First-principles data

- tetragonal Ti4Mn3Ga (#123): DFT (r2SCAN) Ti 3d electron count per atom (filled states) 2.9, barycentre of the filled part of the Ti 3d band referenced to the Fermi energy -1.81 eV, Mn 3d electron count per atom (filled states) 5.9, barycentre of the filled part of the Mn 3d band referenced to the Fermi energy -1.76 eV, Ga 4s electron count per atom (filled states) 1.2, barycentre of the filled part of the Ga 4s band referenced to the Fermi energy -7.02 eV
- tetragonal BaYS2F (#123): r²SCAN+rVV10 shifted to the HSE06 gap static index of refraction (electronic only) 2.12, ε∞ 4.50, refractive index at a wavelength of 589 nm 2.21, Δn (long-wavelength limit) 0.196, Δn(589 nm) 0.245, Abbe number 16
- Ba2Cu3O5 (Cmmm): hybrid DFT (HSE06) magnitude of the largest Cu magnetic moment within atomic spheres 0.66 μ_B
- Ag6SeS2 (C2/m): DFT (r2SCAN) energy above the ground-state hull 82 meV/atom, cohesive energy (E_coh) 2.90 eV per atom, density ρ 6.22 g/cm³